Computed values

the reactant complex of the gas-phase abstraction Ta(CH3)3Cl2 + Cl → Ta(CH2)(CH3)2Cl2 + HCl, doublet / ωB97X-D3(BJ) / net spin population on the first reactant's atoms 0.50
intermediate of the gas-phase ligand exchange Cu(dmap)2 + SiH2Cl2 → CuH(dmap) + SiHCl2OCH(CH2N(CH3)2)(CH3), doublet, with both the old and the new bonds; dmap: 1-dimethylamino-2-propoxide / ωB97X-D3(BJ) / net spin population on the first reactant's atoms 0.82